cubic AlMo3 [Pm-3n, No. 223], solute Ge atoms, element-rich limits at μ_i = μ_i(pure element) or where a vacancy formation energy reaches zero, other compounds neglected by optB86b-vdW on r2SCAN geometries (remark: the same calculation in r2SCAN missed its lab check; this route is in doubt) => equilibrium activation energy for diffusion by the Mo vacancy mechanism, relative to its most stable site (Mo-rich limit) 7.10 eV, activation energy for Mo-vacancy-mediated diffusion at equilibrium under Al-rich conditions, referenced to the most stable site 5.59 eV
MoC [P-6m2], dissolved Cr, rich limits set by the pure elements or spontaneous vacancies, ignoring other compounds by optB86b-vdW on r2SCAN geometries (remark: the same calculation in r2SCAN missed its lab check) => equilibrium activation energy for diffusion by the Mo vacancy mechanism, relative to its most stable site (Mo-rich limit) 9.12 eV, activation energy for Mo-vacancy-mediated diffusion at equilibrium under C-rich conditions, referenced to the most stable site 8.67 eV
orthorhombic molybdenum mononitride [Pnma, No. 62], solute Ga atoms, element-rich limits at μ_i = μ_i(pure element) or where a vacancy formation energy reaches zero, other compounds neglected by optB86b-vdW on r2SCAN geometries (remark: the same calculation in r2SCAN missed its lab check; the perfect host can distort, which makes this less sure; this route is in doubt) => equilibrium activation energy for diffusion by the Mo vacancy mechanism, relative to its most stable site (Mo-rich limit) 3.78 eV, activation energy for Mo-vacancy-mediated diffusion at equilibrium under N-rich conditions, referenced to the most stable site 2.71 eV
cubic trimolybdenum silicide [Pm-3n, No. 223], solute In atoms, element-rich limits at μ_i = μ_i(pure element) or where a vacancy formation energy reaches zero, other compounds neglected by DFT (r2SCAN) (remark: this method missed its lab check; this route is in doubt) => equilibrium activation energy for diffusion by the Mo vacancy mechanism, relative to its most stable site (Mo-rich limit) 6.61 eV, activation energy for Mo-vacancy-mediated diffusion at equilibrium under Si-rich conditions, referenced to the most stable site 4.41 eV